Calculated properties

[r2SCAN + Boltzmann transport] Heusler SnCuRh₂ in Fm-3m (remark: this method missed its lab check): phonon-limited electron mean free path at 295 K, calculated as ρλ divided by the phonon-limited resistivity = 29.1 nm, electronic mean free path at 295 K, weighted by contribution to the current = 34.7 nm
[RPBE + Boltzmann transport] Nb2AlC MAX phase in P63/mmc (remark: the same calculation in r2SCAN missed its lab check): electron mean free path λ along a at 295 K, from the ρλ product and the phonon-limited resistivity = 7.52 nm, electron mean free path in the c direction at 295 K, as the ρλ product over the electron-phonon resistivity = 6.29 nm, current-weighted average electronic mean free path in the a direction at 295 K = 8.51 nm, c-axis electron mean free path at 295 K (current-weighted average) = 7.04 nm
[r2SCAN + Boltzmann transport] CrB-type ScSi in Cmcm (remark: this method missed its lab check): electron mean free path λ along a at 295 K, from the ρλ product and the phonon-limited resistivity = 8.88 nm, EMFP at 295 K, ∥ b (ρλ product / phonon-limited resistivity) = 10.1 nm, electron mean free path in the c direction at 295 K, as the ρλ product over the electron-phonon resistivity = 8.01 nm, current-weighted average electronic mean free path in the a direction at 295 K = 9.15 nm, λe along b (current-weighted, T = 295 K) = 10.4 nm, c-axis electron mean free path at 295 K (current-weighted average) = 8.62 nm
[RPBE + Boltzmann transport] ScNiAl₂ in Cmcm (remark: the same calculation in r2SCAN missed its lab check): electron mean free path λ along a at 295 K, from the ρλ product and the phonon-limited resistivity = 8.93 nm, EMFP at 295 K, ∥ b (ρλ product / phonon-limited resistivity) = 7.06 nm, electron mean free path in the c direction at 295 K, as the ρλ product over the electron-phonon resistivity = 8.68 nm, current-weighted average electronic mean free path in the a direction at 295 K = 9.88 nm, λe along b (current-weighted, T = 295 K) = 7.90 nm, c-axis electron mean free path at 295 K (current-weighted average) = 9.25 nm
[r2SCAN + Boltzmann transport] LaNi2Si in R-3m (remark: this method missed its lab check): electron mean free path λ along a at 295 K, from the ρλ product and the phonon-limited resistivity = 7.58 nm, electron mean free path in the c direction at 295 K, as the ρλ product over the electron-phonon resistivity = 5.54 nm, current-weighted average electronic mean free path in the a direction at 295 K = 8.42 nm, c-axis electron mean free path at 295 K (current-weighted average) = 6.39 nm
[r2SCAN + Boltzmann transport] ZrSi2-type LuGe₂ (remark: this method missed its lab check): electron mean free path λ along a at 295 K, from the ρλ product and the phonon-limited resistivity = 5.50 nm, EMFP at 295 K, ∥ b (ρλ product / phonon-limited resistivity) = 4.97 nm, electron mean free path in the c direction at 295 K, as the ρλ product over the electron-phonon resistivity = 5.73 nm, current-weighted average electronic mean free path in the a direction at 295 K = 5.87 nm, λe along b (current-weighted, T = 295 K) = 5.38 nm, c-axis electron mean free path at 295 K (current-weighted average) = 6.06 nm
[RPBE + Boltzmann transport] NiAs-type PtBi in P63/mmc (remark: the same calculation in r2SCAN missed its lab check): electron mean free path λ along a at 295 K, from the ρλ product and the phonon-limited resistivity = 8.25 nm, electron mean free path in the c direction at 295 K, as the ρλ product over the electron-phonon resistivity = 7.84 nm, current-weighted average electronic mean free path in the a direction at 295 K = 8.56 nm, c-axis electron mean free path at 295 K (current-weighted average) = 8.74 nm
[PBEsol + Boltzmann transport] Mo₃Al₈ in C2/m (remark: the same calculation in r2SCAN missed its lab check; it has a gap in HSE06, so may be no metal): electron MFP at 295 K from the ρλ product and phonon-limited resistivity (ρλ/ρ), xx, along a = 17.3 nm, λyy at 295 K from ρλ divided by the phonon-limited resistivity, along b = 16.7 nm, zz electron mean free path at 295 K, as ρλ over the phonon-limited resistivity = 18.2 nm, current-weighted electron mean free path at 295 K, xx, along a = 25.1 nm, electron MFP weighted by current contribution, yy component along b, T = 295 K = 25.9 nm, current-weighted electron mean free path at 295 K, zz = 26.3 nm